## La1 Ru1 Sn1 in C2/m, neutral native Ru interstitial, 36-atom host supercell
HSE06 results
density of states within about 0.4 eV of the Fermi energy: 0.413 states/eV per atom